Calculated properties

SiO₂ on (001) silicon (model 3), regular Si-Si bond with added H (charge -1; 0.5 Å into the Si from the interface; nearest its centre are Si at 0.7 Å, O at 1.2 Å and O at 1.9 Å) in a stack / PBEsol on HSE06 geometries (remark: atoms' shifts narrowly missed their lab check; one small model of the interface; the passivant doesn't stay bonded at the defect; the named bond stays whole, and another breaks) / change in initial-state O 1s binding energy caused by the defect at one atom 3.4 Å from its centre: -0.48 eV / change in initial-state O 1s binding energy caused by the defect at one atom 3.6 Å from its centre: -0.41 eV / change in initial-state Si 2p binding energy caused by the defect at one atom 3.8 Å from its centre: -0.44 eV / change in initial-state O 1s binding energy caused by the defect at one atom 4.0 Å from its centre: -0.24 eV / change in initial-state Si 2p binding energy caused by the defect at one atom 4.1 Å from its centre: -0.86 eV / defect-induced ΔEB(Si 2p) (initial state, averaged over 2 atoms 4.5 Å from the defect center, lower of 2 distinct values there): -0.25 eV
HfO₂/SiO₂ bilayer on (001) silicon, Si dangling bond (backed by two Si and one O) with added Cl (charge 0; 0.2 Å into the Si from the Si/SiO2 interface at the channel's upper face; nearest its centre are Cl at 1.0 Å, Si at 1.0 Å and O at 2.3 Å) in a stack / PBEsol on HSE06 geometries (remark: atoms' shifts narrowly missed their lab check; one small model of the interface) / change in initial-state O 1s binding energy caused by the defect at one atom 3.4 Å from its centre: -0.01 eV / change in initial-state Si 2p binding energy caused by the defect at one atom 3.6 Å from its centre: -0.04 eV / change in initial-state Si 2p binding energy caused by the defect at one atom 3.7 Å from its centre: 0.00 eV / defect-induced O 1s core-level binding energy shift (initial-state approximation, mean of 2 atoms at 3.8 Å from the defect centre): -0.05 eV / change in initial-state Si 2p binding energy caused by the defect at one atom 3.8 Å from its centre: -0.02 eV / change in initial-state Si 2p binding energy caused by the defect at one atom 3.9 Å from its centre: 0.13 eV
a-HfO₂ on a-SiO₂, Ti on Hf's site (charge -4; spin moment 2 μB; at the interface; nearest its centre are Ti at 0.0 Å, O at 2.1 Å and O at 2.2 Å) in a stack / PBEsol on HSE06 geometries (remark: atoms' shifts narrowly missed their lab check; one small model of the interface; includes a wider rearrangement of the stack; atoms move off their sites) / change in initial-state O 1s binding energy caused by the defect at one atom 2.7 Å from its centre: -1.35 eV / change in initial-state Hf 4f binding energy caused by the defect at one atom 2.9 Å from its centre: -1.08 eV / change in initial-state Si 2p binding energy caused by the defect at one atom 2.9 Å from its centre: -1.09 eV / change in initial-state Hf 4f binding energy caused by the defect at one atom 3.2 Å from its centre: -0.77 eV / change in initial-state O 1s binding energy caused by the defect at one atom 3.4 Å from its centre: -1.17 eV / initial-state contribution to the defect-induced Si 2p binding-energy shift ΔEB of an individual atom 3.6 Å from the defect center (algebraically lower of 2 distinct shifts at that distance): -0.99 eV
MIM structure with a monoclinic HfO₂(010) dielectric, TiN(001) electrodes and 3.7 × 10¹⁴ cm⁻² of excess O, C on O's site (2.2 Å into the monoclinic HfO2(010) from the electrode's outer plane; nearest its centre are C at 0.0 Å, Ti at 1.9 Å and Hf at 2.2 Å) in a stack / PBEsol on r²SCAN geometries (remark: atoms' shifts narrowly missed their lab check; one small model of the interface) / change in initial-state O 1s binding energy caused by the defect at one atom 3.1 Å from its centre: 0.08 eV / change in initial-state O 1s binding energy caused by the defect at one atom 3.3 Å from its centre: 0.00 eV / change in initial-state Hf 4f binding energy caused by the defect at one atom 3.4 Å from its centre: -0.02 eV
a-ZrO₂ on a-Al₂O₃, O vacancy (charge +2; 0.6 Å into the amorphous ZrO2 from the interface; nearest its centre are O at 1.7 Å, Al at 2.1 Å and Zr at 2.1 Å) in a stack / PBEsol on HSE06 geometries (remark: atoms' shifts narrowly missed their lab check; one small model of the interface; includes a wider rearrangement of the stack) / initial-state contribution to the defect-induced O 1s binding-energy shift ΔEB of an individual atom 2.6 Å from the defect center (algebraically lower of 2 distinct shifts at that distance): 0.17 eV / defect-induced initial-state O 1s binding-energy shift for one atom 2.6 Å from the defect center (higher-valued of 2 site types at that distance): 0.56 eV / initial-state contribution to the defect-induced O 1s binding-energy shift ΔEB of an individual atom 2.8 Å from the defect center (algebraically lower of 2 distinct shifts at that distance): 0.26 eV / average initial-state O 1s BE shift due to the defect for the 2 atoms in the higher-valued of 2 groups 2.8 Å from its center: 0.55 eV / change in initial-state Zr 3d binding energy caused by the defect at one atom 3.0 Å from its centre: 0.34 eV / change in initial-state Zr 3d binding energy caused by the defect at one atom 3.1 Å from its centre: 0.51 eV
nitrogen-containing SiO₂ on the ±(0001) surfaces of 4H-SiC, O vacancy (charge 0; 4.6 Å into the amorphous SiO2 from the interface at the Si face (0001) of 4H-SiC; nearest its centre are Si at 1.3 Å, Si at 1.3 Å and O at 2.4 Å) in a stack / PBEsol on HSE06 geometries (remark: atoms' shifts narrowly missed their lab check; one small model of the interface) / change in initial-state O 1s binding energy caused by the defect at one atom 3.1 Å from its centre: 0.07 eV / change in initial-state O 1s binding energy caused by the defect at one atom 3.3 Å from its centre: -0.06 eV / change in initial-state Si 2p binding energy caused by the defect at one atom 3.4 Å from its centre: 0.00 eV / change in initial-state O 1s binding energy caused by the defect at one atom 3.5 Å from its centre: 0.03 eV / change in initial-state Si 2p binding energy caused by the defect at one atom 3.7 Å from its centre: 0.03 eV / change in initial-state N 1s binding energy caused by the defect at one atom 3.8 Å from its centre: -0.03 eV
a-Al₂O₃ on a-InGaZnO₄, Sn on Ga's site with added H (charge +2; 0.5 Å into the amorphous InGaZnO4 from the interface; nearest its centre are O at 0.9 Å, H at 1.2 Å and Sn at 1.3 Å) in a stack / PBEsol on HSE06 geometries (remark: atoms' shifts narrowly missed their lab check; one small model of the interface; includes a wider rearrangement of the stack; atoms move off their sites) / change in initial-state O 1s binding energy caused by the defect at one atom 0.9 Å from its centre: 0.34 eV / change in initial-state O 1s binding energy caused by the defect at one atom 2.2 Å from its centre: 0.12 eV / change in initial-state O 1s binding energy caused by the defect at one atom 2.6 Å from its centre: 1.21 eV / change in initial-state O 1s binding energy caused by the defect at one atom 2.7 Å from its centre: -1.14 eV / change in initial-state Zn 2p binding energy caused by the defect at one atom 2.7 Å from its centre: 0.07 eV / initial-state contribution to the defect-induced O 1s binding-energy shift ΔEB of an individual atom 2.8 Å from the defect center (algebraically lower of 2 distinct shifts at that distance): -0.22 eV
HfO2 on Si(001), O vacancy (charge 0; 4.2 Å into the amorphous HfO2 from the interface; nearest its centre are Hf at 2.0 Å, Hf at 2.1 Å and Hf at 2.3 Å) in a stack / PBEsol on HSE06 geometries (remark: atoms' shifts narrowly missed their lab check; one small model of the interface) / change in initial-state O 1s binding energy caused by the defect at one atom 3.5 Å from its centre: -0.05 eV / change in initial-state O 1s binding energy caused by the defect at one atom 3.7 Å from its centre: 0.01 eV / change in initial-state O 1s binding energy caused by the defect at one atom 3.9 Å from its centre: 0.07 eV
a-HfO₂ on a-InGaZnO₄, O vacancy with added 2 F (charge 0; 0.8 Å into the amorphous HfO2 from the interface; nearest its centre are O at 0.8 Å, Hf at 1.8 Å and F at 1.8 Å) in a stack / PBEsol on HSE06 geometries (remark: atoms' shifts narrowly missed their lab check; one small model of the interface; includes a wider rearrangement of the stack; atoms move off their sites) / change in initial-state O 1s binding energy caused by the defect at one atom 0.8 Å from its centre: -0.63 eV / change in initial-state Hf 4f binding energy caused by the defect at one atom 1.8 Å from its centre: -0.20 eV / change in initial-state Zn 2p binding energy caused by the defect at one atom 2.1 Å from its centre: 0.18 eV / change in initial-state O 1s binding energy caused by the defect at one atom 2.2 Å from its centre: 0.52 eV / change in initial-state Hf 4f binding energy caused by the defect at one atom 2.7 Å from its centre: -0.14 eV / change in initial-state O 1s binding energy caused by the defect at one atom 2.9 Å from its centre: -0.24 eV